First-principles data

Crystal  Case  Functional  Remark  Initial-state O 1s binding-energy shift (relative to its element's mean in the defect-free film) [eV]  Initial-state O 1s binding-energy shift (relative to the same atom without the defect) [eV]
InGaZnO4 with an amorphous structure  O atom (bonded to 2 In and 1 Zn; to 2 In and 2 Zn without the defect; 2.75 Å from the defect) at an O vacancy holding one H (charge +1; as H on metal; the missing O was bonded to 1 In, 1 Ga and 2 Zn; nearest metals Ga at 1.9 Å, Zn at 2.3 Å, Zn at 2.4 Å, In at 2.5 Å and Zn at 3.2 Å)  r2SCAN  not checked against measurements; a learned potential made the glass; without the cell's charged background, about 0.2 eV higher per unit of positive charge; with the core hole its sign may differ  -0.48  -0.13